DFT results

* rhombohedral cobalt hexafluorozirconate in No. 148: r2SCAN+U formation energy -3.40 eV per atom